Simulation summary

HSE06 predicts that KNaSO₄ (space group Ama2) has a magnetic moment of 0.0 μ_B/atom.
r2SCAN predicts that GdHgIn₆ (space group Fm-3m) has a magnetic moment of 0.0 μ_B/atom.
r2SCAN+U gives Li₉Fe₅O₁₄ (space group P-1) a magnetic moment of 0.0 μ_B/atom.
r2SCAN predicts that Tl₂AgScF₆ (space group Fm-3m) has a magnetic moment of 0.0 μ_B/atom.
r2SCAN+U predicts that NaFe(PO₄)F (space group C2/c) has a magnetic moment of 0.0 μ_B/atom.
r2SCAN+rVV10 predicts that TlFeTe₂ (space group C2/m) has a magnetic moment of 0.0 μ_B/atom.
r2SCAN+rVV10 predicts that Mn₃CrTe₄ (space group I-42m) (remark: the magnetic order is undecided) has a magnetic moment of 0.0 μ_B/atom.
r2SCAN gives Ca₂ThSi₆ (space group P-3m1) a magnetic moment of 0.0 μ_B/atom.
r2SCAN gives Mn₃CrPN₅ (space group P2₁) a magnetic moment of 0.2 μ_B/atom.
r2SCAN+rVV10 predicts that SnReCl₈ (space group Immm) (remark: the magnetic order is undecided) has a magnetic moment of 0.1 μ_B/atom.
r2SCAN gives Cs₂PdP₂ (space group Cmcm) a magnetic moment of 0.0 μ_B/atom.
r2SCAN gives Lu₂O₂(SeO₃) (space group Cmc2₁) a magnetic moment of 0.0 μ_B/atom.